First-principles data

zincblende InP (F-43m), substitutional B on the In site (B(In))
functional: DD-RSH-CAM
distance between B and its nearest neighbor P in the 0 charge state: 2.10 Å
off-centre displacement of the B atom at charge 0: 0.04 Å